PBE predicts that the (11-20) facet of rhombohedral MoRu [R-3m] (9.7 Å film) has a WF of 4.20 eV.

PBE gives the (10-10) facet of trigonal FeMnTe<sub>2</sub> [P-3m1] (3.6 Å film) a WF of 4.50 eV.

LDA gives the (110) facet of orthorhombic CuNiIrRu [Pmm2] (6.5 Å film) a WF of 5.37 eV.

r²SCAN gives the (100) facet of B19 IrW (8.9 Å film) a WF of 5.04 eV.

RPBE predicts that the (100) facet of C54 titanium digermanide (3.8 Å film) has a WF of 3.99 eV.

r²SCAN gives zinc on the antimony site (ZnSb) (5-fold site) in a sheet of Sb<sub>2</sub>STe<sub>2</sub> (1 in 12) (remark: doubtful) a WF of 5.47 eV.

r²SCAN predicts that a film with its surfaces parallel to the (0001) planes of Ga<sub>3</sub>Pt<sub>2</sub> (about 10 Å thick) has a WF of 4.32 eV.

WC predicts that the (110) facet of cubic PbGe [F-43m] (13.6 Å film) has a WF of 4.31 eV.

PBE gives the (100) facet of orthorhombic NbCuCs<sub>2</sub>Se<sub>4</sub> [Fddd] (7.2 Å film) a WF of 3.69 eV.

PBE gives the (100) surface of WMoSi4 [C2/m] (3.9 Å film) a WF of 4.47 eV.

In the lab, RuO2 (P42/mnm) shows a work function of 4.8 eV. PBEsol gives the (001) facet of rutile-type ruthenium oxide (10.8 Å film) a WF of 4.37 eV.

LDA predicts that an isolated sheet of rhombohedral CrTiCl<sub>6</sub> [R3] (1 layer) has a WF of 5.43 eV.

RPBE predicts that a film with its surfaces parallel to the (10-10) planes of BiRh (about 7 Å thick, with Zn for the outermost Bi) has a WF of 4.18 eV.

PBEsol predicts that the (10-10) facet of Laves phase Cu<sub>3</sub>Mg<sub>2</sub>Si (4.3 Å film) has a WF of 3.94 eV.

PBEsol gives the (110) facet of orthorhombic Cu<sub>2</sub>NiPt [Pmm2] (6.3 Å film) a WF of 5.32 eV.

PBEsol gives the (110) facet of cubic MgNi [Pm-3m] (8.5 Å film) a WF of 3.88 eV.